Computed values

Ga3Al2As4Sb (Cm), (010) slab, thickness t = 8.2 Å by HSE12s -> calculated electronic band gap 1.56 eV
ScTi4Ir5 (P4/mmm), (110) slab, thickness t = 4.2 Å by r²SCAN -> calculated electronic band gap 0.00 eV
CoTeBr (C2/m), sheet, 1 layer by r²SCAN+rVV10 -> calculated electronic band gap 1.24 eV
MgHf2O5 (Cmcm) by PBE0@PBE -> calculated electronic band gap 7.32 eV
InSbS3 (Cm) by HSE06+D3(BJ) -> calculated electronic band gap 1.18 eV
BeZnTeS (Cm) by DSH -> calculated electronic band gap 2.70 eV
TaCoNiAl (F-43m), (110) slab, thickness t = 4.2 Å by PBEsol -> calculated electronic band gap 0.00 eV
CuZn2Al (I4/mmm) by r²SCAN+D4 -> calculated electronic band gap 0.00 eV